Simulation summary

Calculations on the reaction Hf(NMe2)4 → Hf(NMe2)3* + NMe2* (Hf(NMe2)4 = tetrakis(dimethylamido)hafnium) at a full inhibitor layer of butylsilane (bound by SiH3(nBu) → SiC4H10* + H2; 6.3 per nm²) on bare Ru(0001) surface (surface cell area 1.57 nm², p = 10 Pa) with transition-state theory on r²SCAN+rVV10 (remark: not checked against measurements; a surface atom is drawn up, over an unknown barrier; from a constrained structure, not a true saddle; its electronic state is in doubt; the inhibitors move aside, over an unknown barrier; the reference layer relaxed to a lower form; with estimated vibrations) yield an Arrhenius activation energy referenced to the adsorbed state at 250 °C of 6.85 eV, a log₁₀ of the Arrhenius prefactor for the surface reaction starting from the adsorbed state, in s⁻¹, at 250 °C of 8.6, a common logarithm of the forward reaction rate coefficient (per second, from the adsorbed state) at 250 °C of -57.4 and a base-10 logarithm of the reactive sticking coefficient, 250 °C of -71.2.
Calculations on the reaction [C5H14NSi]* + Hf(NMe2)4 → NMe2* + [C5H14NSi]Hf(NMe2)3* (Hf(NMe2)4 = tetrakis(dimethylamido)hafnium) at a full inhibitor layer of (dimethylamino)trimethylsilane (bound by SiMe3(NMe2) → SiC5H14N* + ½ H2; 1.9 per nm²) on uncovered cubic TaN(100) in a distorted form (surface cell area 1.54 nm², p = 10 Pa) with transition-state theory on optB88-vdW//r²SCAN+rVV10 (remark: not checked against measurements; an upper limit; from a constrained structure, not a true saddle; its electronic state is in doubt; the final products' energy is unknown; the ideal slab's distortion is peculiar to this cell; the true top may be higher; with estimated vibrations) yield a log10(net TOF / s⁻¹) at 150 °C, without competing reactions of -28.1, a log10(net TOF / s⁻¹) at 250 °C, without competing reactions of -24.4 and a log10(net TOF / s⁻¹) at 350 °C, without competing reactions of -21.8.